- Cd5Hg3S7Se (R3m), +1.5% uniaxial strain along [0001]: Stillinger-Weber (force field) strain-induced change in total energy 1.679 meV per atom, uniaxial normal stress (compression negative) 1.427 GPa
- CuPt-ordered Ga₀.₅Al₀.₅As, biaxially strained by +2% in the (0001) plane, cell otherwise fixed: PET-MAD-S 1.6 (machine-learned potential) strain-induced change in total energy 9.258 meV per atom, average in-plane normal stress (+ tensile, − compressive) 3.086 GPa
- ZIS, nanosheet, uniaxial Δa/a0 = -3%, with a the shortest lattice vector: PBE strain-induced change in total energy 4.340 meV per atom, σ2D (uniaxial, tensile positive) -2.673 N/m
- ordered Al₀.₂Sc₀.₈N (I4/m), under uniaxial strain of +0.75% in the [001] direction: PET-MAD-S 1.6 (machine-learned potential) strain-induced change in total energy 0.597 meV per atom, uniaxial normal stress (compression negative) 2.453 GPa
- TlBiS2 (R-3m), +1.5% biaxial strain in the (0001) plane: PET-OMat-S (machine-learned potential) strain-induced change in total energy 2.322 meV per atom, average in-plane normal stress (+ tensile, − compressive) 0.906 GPa
- glaserite-type K₃NaSe₂O₈, +3% strain along the [1-100] axis, no transverse cell relaxation: MACE-MPA-0 (machine-learned potential) strain-induced change in total energy 2.315 meV per atom, uniaxial normal stress (compression negative) 1.389 GPa
- zirconium(IV) sulfide, nanosheet, uniaxial Δa/a0 = +1.5%, with a the shortest lattice vector: PBE strain-induced change in total energy 1.871 meV per atom, σ2D (uniaxial, tensile positive) 1.048 N/m
- In2PAs (R3m), +1% uniaxial strain along [11-20]: MACE-MPA-0 (machine-learned potential) strain-induced change in total energy 0.578 meV per atom, uniaxial normal stress (compression negative) 0.657 GPa